DFT results

- wurtzite ZnO in P63mc, Ir on Zn's site, charge +1, spin 1, about Cs symmetry, nucleus: Ir with 5 O at 2.01 to 2.14 Å, part of the defect and with the most spin: DFT-HSE06 (remark: transition-metal guests' couplings missed their lab check; the orbital term is left out, and may be large; the isotropic part lacks core polarization; in a test radical the isotropic part was over 25% off the all-electron value) anisotropic ¹⁹³Ir hyperfine constant b (A∥ = a + 2b) -21.9 MHz
- bixbyite In2O3 in Ia-3, Ir on In's site, charge +3, spin 3/2, on the In site with 6 O at a mean 2.18 Å, about S6 symmetry, nucleus: Ir with 6 O at 1.93 Å, part of the defect and with the most spin: DFT-HSE06 (remark: transition-metal guests' couplings missed their lab check; the orbital term is left out, and may be large; the isotropic part lacks core polarization; in a test radical the isotropic part was over 25% off the all-electron value) anisotropic ¹⁹³Ir hyperfine constant b (A∥ = a + 2b) 0.25 MHz
- alpha-aluminum(III) oxide in R-3c, Ir_i, charge +2, spin 1/2, about Ci symmetry, nucleus: Ir with 6 O at 2.03 to 2.22 Å and 2 Al at 2.29 Å, part of the defect and with the most spin: DFT-HSE06 (remark: transition-metal guests' couplings missed their lab check; the orbital term is left out, and may be large; the isotropic part lacks core polarization; in a test radical the isotropic part was over 25% off the all-electron value) anisotropic ¹⁹³Ir hyperfine constant b (A∥ = a + 2b) 18.1 MHz